DFT results

Ni2AgCu5 (space group Pmm2) by HSE06 => theoretical band gap 0.00 eV
C₅₆H₆₂Sn₂ (space group P1̄) by LDA (remark: doubtful: it includes the strain energy of another functional's geometry) => formation energy from the elements -0.03 eV/atom
CaRuPb₂O₆ (calcium ruthenium lead oxide) (space group R3̄), ordered R3̄ structure with 57% unlike-atom pairs by r²SCAN => mean atomic volume 13.8 Å^3/atom
Ca-Cu-Zn compound Ca₂Cu₃Zn (space group R3̄m) by PBEsol => mean density of states in a window of roughly ±0.2 eV centred on EF 0.494 states/eV per atom
Sr₂CaSe₃ (strontium calcium selenide) (space group Cmcm), +3.38% [001]/[010] shear strain by SevenNet-0+D3(BJ) (machine-learned potential) => strain energy per atom 2.397 meV atom⁻¹, tangential stress 0.779 GPa
Nb-Mo-Co compound Nb₅Mo₄Co (space group P4/mmm) by PBEsol => mean density of states in a window of roughly ±0.2 eV centred on EF 0.780 states/eV per atom
La₃NbO₇ (lanthanum niobium oxide) (space group Pnma), +2.4% isotropic strain within the (100) plane by optPBE-vdW => harmonic average of the effective mass of holes over crystal directions 2.874 m_e
Ru-Mo compound Ru₇Mo₃ (space group P6̄m2) by PBEsol => mean density of states in a window of roughly ±0.2 eV centred on EF 0.936 states/eV per atom
CsCdCoH6 (space group P312), at 6 GPa by PET-OMat-S (machine-learned potential) => mean atomic volume 12.1 Å^3/atom
Y₂CoWO₆ (yttrium cobalt tungsten oxide) (space group R3̄), ferromagnetic order by HSE06 => theoretical band gap 1.20 eV
CrMo₂O₈ (chromium molybdenum oxide) (space group P3̄m1) by N12-SX => theoretical band gap 0.00 eV
S1 Se3 Sn1 W1 (space group Pm) by LDA => mean density of states in a window of roughly ±0.2 eV centred on EF 0.257 states/eV per atom
monoclinic disilver carbonate, +0.75% uniaxial deformation along [100] by r²SCAN => strain energy per atom 0.010 meV atom⁻¹, stress along the uniaxial loading direction (positive for tension) 0.270 GPa
FeTe5 (space group Cmmm) by rMS-RPBEl => mean density of states in a window of roughly ±0.2 eV centred on EF 0.512 states/eV per atom, spin polarization near EF 2.11 %, largest local spin magnetic moment μ_spin 1.918 Bohr magnetons
C6 Ge1 Si6 Sn1 (space group R3m) by PBEsol => formation energy from the elements 0.14 eV/atom
Co₂ZrSi₂ (cobalt zirconium silicide) (space group I4/mmm), +3% isotropic strain within the (100) plane by MACE-MPA-0 (machine-learned potential) => mean atomic volume 14.1 Å^3/atom